We ran optB88-vdW//rev-vdW-DF2 on N(CH₃)₃ on Al/Ru-terminated RuAl(110) (remark: the same calculation in rev-vdW-DF2 missed its lab check) and found that its adsorption energy (negative if bound) is -1.16 eV and its formation energy (against CH4(g), NH3(g) and H2(g)) is 1.45 eV. We ran RPBE ΔSCF on r2SCAN+rVV10 geometries on a surface Si atom (bonded to 4 Ni and Si, and to Si of the adsorbate; 0.1 Å above the adsorbate-free surface's top heavy atom; one of 2 alike) beside intact adsorbed SiCl2 on clean NiSi(010) (Pnma setting, b the shortest axis) (surface coverage 0.89 nm⁻²) (remark: its lab check passed, but had no case like this; the thin slab distorts; the surface is metastable, as it has a lower form; at best metastable, as a reacted form is lower) and found that its core-level Si 2p3/2 binding energy (from the Fermi level, calibrated to one measured line) is 99.16 eV and its core-level Si 2p3/2 binding-energy shift (relative to the substrate's own line) is -0.51 eV. We ran DFT (r2SCAN) on vanadium on a lattice site in Hf (P6₃/mmc, #194) and found that its magnetic moment of V is 2.25 μB, its relaxation volume is -5.9 Å³ and its shortest V-Hf distance is 2.99 Å. When an O atom (bonded to 2 Si at 1.61 to 1.62 Å with an angle of 132°; 2.2 Å from the defect's centre; 5.7 Å into the amorphous SiO2 from the other interface) at an O vacancy (charge 0; 5.8 Å into the amorphous SiO2 from the interface) in a stack of o-Hf₀.₅Zr₀.₅O₂(100) on a-SiO₂ is calculated with r2SCAN ΔSCF on HSE06 geometries (remark: atoms' shifts narrowly missed their lab check; one small model of the interface; the alloy is an ordered stand-in), the core-level O 1s binding-energy shift (relative to the same atom without the defect) is -0.12 eV. When an unsupported (100) nanosheet comprising 6 cationic layers of orthorhombic Pbcn-Hf₀.₅Zr₀.₅O₂ (4.9 × 5.7 × 5.2 Å cell setting, Hf/Zr ordered in alternate layers, substitutional NH on 1 O site(s) per 30 Å² of each surface) is calculated with HSE06 on r2SCAN+rVV10 geometries (remark: not checked against measurements; the bare film is only metastable; it may have no barrier to the lower form; sensitive to the arrangement of H; only metastable), the change in ionisation energy from the bare film (from the bulk band edge, mean of both faces) is -1.13 eV. We ran HSE06 on r2SCAN+rVV10 geometries on α-In₂Se₃-type monolayer In₂Se₂Te (Se-In-Te-In-Se, bottom to top) (octahedral cations and centred inner anion in AbCaB order, at the ferroelectric lattice) (remark: not checked against measurements; rough at this method's coarser settings) and found that its energy relative to the polar form is 114.01 meV per 5-atom cell. When an N atom (bonded to 2 C and Zr) of intact adsorbed Zr(NEtMe)4 on TaN(100) (cubic, clean, distorted) (surface coverage 0.65 nm⁻²) is calculated with PBEsol ΔSCF on r2SCAN+rVV10 geometries (remark: not checked against measurements; the thin slab distorts; the surface is metastable, as it has a lower form; the slab is probably too thin, so it may be 0.4 eV off; the hole is probably overscreened in this small cell; a charge-transfer final state, so the main line may lie higher), the core-level N 1s binding-energy shift (relative to N bonded to 2 C and Zr in gaseous Zr(NEtMe)4, after adding the adsorbate-free surface's work function) is -0.55 eV. We ran harmonic transition-state theory on rev-vdW-DF2 on the reaction Ni(CH2CHCH2)(Cp)* → Ni(CH2CCH2)(Cp)* + H* on Ni-terminated δ-Ni2Si(100) (axes b < a < c) precovered with 13.4 Si per nm² (cell cross-section 1.05 nm^2) (remark: this method missed its lab check on clean surfaces' barriers; the surface itself rearranges; may be too fast, as any rise to the separated fragments isn't counted) and found that its log10 of the forward rate constant in s⁻¹ (200 °C) is -10.6, its log10 of the forward rate constant in s⁻¹ (300 °C) is -6.3, its log10 of the forward rate constant in s⁻¹ (400 °C) is -3.3 and its log10 of the reaction probability per collision from the gas (300 °C) is -5.4.